Calculated properties

* Ta3Ti2Ru7 (P-3m1): PET-OMat-S (machine-learned potential) incompressibility 230 GPa
* Pd5Ba2B4 (C2/m): r2SCAN+SOC near-Fermi-level density of states (DOS, window half-width ≈ 0.4 eV) 0.262 states/eV per atom
* BaCaCdAs2 (Cmc21), (100) surface, 6.6 Å film: HISS calculated VBM–CBM gap 1.11 eV
* MoSi2-type Ti2Pd (I4/mmm), Mn substituting for Ti, 1 in 18: r2SCAN+rVV10 near-Fermi-level density of states (DOS, window half-width ≈ 0.4 eV) 0.748 states/eV per atom, near-EF spin polarization 5.96 %, largest single-site spin moment (m_max) 3.874 μB